N on O's site near the interface of amorphous HfO2 on amorphous InGaZn4O7, 0.7 Å into the amorphous HfO2 from interface 2, at a site bonded to 3 Hf | r2SCAN meta-GGA (remark: one site in one model; one charge is only metastable; includes a wider rearrangement of the stack; not converged with the cell's size; its depth differs with its charge; the same calculation in HSE06 missed its lab check) | Et − Ev (+3/+2), a-InGaZn₄O₇ 1.38 eV
Sn_Zn near the a-Al₂O₃/a-InGaZn₄O₇ interface, 2.7 Å deep in the a-InGaZn₄O₇ layer measured from interface 2, bonded to 4 O | r2SCAN meta-GGA (remark: one site in one model; one charge is only metastable; the glass itself may hold the carrier; not converged with the cell's size; the same calculation in HSE06 missed its lab check) | Et − Ev (+2/0), a-InGaZn₄O₇ 1.41 eV